Computed values

[PET-MAD-S 1.6+D3(BJ) (machine-learned potential)] MgBeSe2 [Cm, #8] (remark: without LO-TO splitting): maximum zone-center phonon frequency (no LO-TO splitting) = 517 cm^-1
[rVV10] HfSbS4 [C2/m, #12] (remark: without LO-TO splitting): maximum zone-center phonon frequency (no LO-TO splitting) = 316 cm^-1
[MACE-MPA-0 (machine-learned potential)] PbFe2HfO6 [Pmn21] (remark: not the ground state; without LO-TO splitting): maximum zone-center phonon frequency (no LO-TO splitting) = 605 cm^-1
[EAM (force field)] CoPtNi5 [R3m, #160] (remark: without LO-TO splitting): maximum zone-center phonon frequency (no LO-TO splitting) = 310 cm^-1
[PET-OMat-S (machine-learned potential)] RuCuZn2 [Fm-3m, #225] (remark: without LO-TO splitting): maximum zone-center phonon frequency (no LO-TO splitting) = 217 cm^-1
[PBEsol] Ag4Zn3 [I4/mmm] (remark: without LO-TO splitting): maximum zone-center phonon frequency (no LO-TO splitting) = 175 cm^-1
[MACE-MPA-0 (machine-learned potential)] LaRuIrGa2 [I-4m2, #119] (remark: without LO-TO splitting): maximum zone-center phonon frequency (no LO-TO splitting) = 225 cm^-1
[PET-OMat-S (machine-learned potential)] ZrGe3 [Cmcm, #63] (remark: without LO-TO splitting): maximum zone-center phonon frequency (no LO-TO splitting) = 255 cm^-1